Computed values

* reaction Ni(acac)2* → Ni(CH3C(O)CHC(CH2)O)(acac)* + H* on Ni/Si-terminated NiSi(111) precovered with 5.2 Cl per nm², 1.54 nm² cell, acac: acetylacetonate: RPBE//rev-vdW-DF2 (remark: the layer rearranges into a higher form than its reference, and a lower one may exist; the search may have missed a lower arrangement of the layer; it binds differently on the clean surface) ΔΔE_TS (covered − clean, each vs. gas phase) 2.39 eV
* amorphous In-Ga oxide (In:Ga = 1:2), O atom (bonded to 1 In and 2 Ga; 2.97 Å from the defect) at an O vacancy (charge +2; the missing O was bonded to 1 In and 3 Ga; nearest metals Ga at 1.8 Å, Ga at 2.3 Å, In at 2.8 Å, Ga at 3.2 Å and Ga at 3.5 Å): r2SCAN (remark: not checked against measurements; a learned potential made the glass; without the cell's charged background, about 0.2 eV higher per unit of positive charge; with the core hole its sign may differ) initial-state ΔBE(O 1s) vs. the O mean in the defect-free film 0.61 eV, initial-state contribution to the O 1s binding energy shift, referenced to the same atom with no defect present 0.04 eV
* gaseous AsCl2(NiPr2), name: dichloro(diisopropylamino)arsine: G0W0@ωB97X-D3(BJ)//ωB97X-D3(BJ) (remark: not checked against measurements) binding energy of occupied level 21 counted down from the HOMO, degenerate levels counted once 20.3 eV, binding energy of occupied level 22 counted down from the HOMO, degenerate levels counted once 22.7 eV, binding energy of occupied level 23 counted down from the HOMO, degenerate levels counted once 23.8 eV, binding energy of occupied level 24 counted down from the HOMO, degenerate levels counted once 24.3 eV, binding energy of occupied level 25 counted down from the HOMO, degenerate levels counted once 25.3 eV, binding energy of occupied level 26 counted down from the HOMO, degenerate levels counted once 25.5 eV
* CH₃NC(CH₃)(O)NCH₂* dissociation into CH₃NC(CH₃)O* and CH₂N* on Co(0001): optB88-vdW//rev-vdW-DF2 (remark: the same calculation in rev-vdW-DF2 missed its lab check) activation barrier relative to the adsorbed reactant 0.14 eV
* sapphire (Al₂O₃), Ag dopant on an Al site (Ag(Al)), charge -1, spin 1/2, about C1 symmetry, nucleus: O with 3 Al at 1.83 to 1.97 Å and 1 Ag at 2.17 Å, 2.17 Å from the atom with the most spin: HSE06 ¹⁷O A-tensor eigenvalue of smallest magnitude -35.2 MHz, principal component of A(¹⁷O) with the second-largest magnitude -35.3 MHz, largest-magnitude principal value of the ¹⁷O hyperfine tensor -106 MHz, core-polarisation term of the isotropic ¹⁷O HFCC 19.2 MHz
* 4H-SiC, pair made of a Ga dopant on a Si site and a Cl dopant on a C site (Ga(Si)–Cl(C)), 4H polytype, charge -1, spin 1/2, on the hexagonal site of C and the hexagonal site of Si, about C1 symmetry, nucleus: Ga with 3 C at 1.93 to 1.94 Å and 1 Cl at 2.32 Å, part of the defect, 3.83 Å from the atom with the most spin: PBEsol on HSE06 geometries (remark: the isotropic part lacks core polarization) isotropic hf interaction constant a of ⁶⁹Ga -0.45 MHz, axial hyperfine coupling constant b of ⁶⁹Ga (with A∥ = a + 2b) 0.05 MHz
* product complex of the gas-phase ligand exchange ReCl5 + SiH3N(CH3)2 → Re(N(CH3)2)Cl4 + SiH3Cl, triplet multiplicity: PBE0-D3(BJ)//ωB97X-D3(BJ) (remark: not checked against measurements; strong spin-orbit coupling is left out) relative enthalpy ΔH at 298 K (isolated reactants taken as zero) -120.0 kJ/mol
* porous organosilica glass (SiCOH) with Me/Si = 2/3 (simulation cell: Si₂₇C₁₈O₄₅H₅₄), reaction Si-O + CH3OH → Si-OCH3 + H-O of one molecule with one Si-O bond, attack at the Si of one SiO3C1 unit, 1.64 Å bond picked for low saddle-point energy, leaving O shared by 2 Si with a bridging angle of 128°: rev-vdW-DF2 on r2SCAN+rVV10 geometries (remark: barely checked against measurements; the glass is a bond-switching model; probably about 0.2 eV too low, to judge by coupled cluster on molecules) transition-state energy relative to the gas-phase molecule and pristine glass 0.83 eV, Ea (from the molecule's lowest state next to the bond) 1.21 eV